HfMnF6 (P-1) / HSE06 hybrid DFT (remark: doubtful) / net spin moment: 0.00 μB per atom
Mn5Si (R32) / TM / net spin moment: 0.52 μB per atom
MnO (Cmc21), -3% biaxial strain in the (001) plane / LDA+U / net spin moment: 0.00 μB per atom
Fe2CaSi2 (I4/mmm), under uniaxial strain of +2% in the [100] direction / r2SCAN meta-GGA / net spin moment: 0.82 μB per atom
Zn2MnBa2As2O2 (I4/mmm), ε_biax = -0.5% in the (001) plane / AM05 / net spin moment: 0.53 μB per atom
IrRu2MnV2 (I4/mmm) / HSE06 hybrid DFT (remark: not the ground state) / net spin moment: 1.01 μB per atom
Pt2Mn3 (P4/mmm), under uniaxial strain of -1% in the [100] direction / AM05 (remark: not the ground state; doubtful) / net spin moment: 1.76 μB per atom
VSeBr (P21/m), at 6 GPa / rVV10 (remark: doubtful: it relaxed to a cell whose proportions differ from the given one's by over 8%) / net spin moment: 0.03 μB per atom
Al3Co4Si (P4/mmm) / DFT-LDA / net spin moment: 0.10 μB per atom
AuTiZr2N (P4/mmm) / WC / net spin moment: 0.13 μB per atom
PdRuF6 (R-3) / GGA-PBEsol (remark: doubtful: two programs disagree under PBEsol) / net spin moment: 0.00 μB per atom
cubic GaMn3 (Fm-3m) / AM05+SOC / net spin moment: 0.01 μB per atom [measured: GaMn3 (cubic D0_3, Fm-3m): saturation moment per atom = 0.133 μB (film, 300 K, on V-buffered MgO, possible atomic disorder)]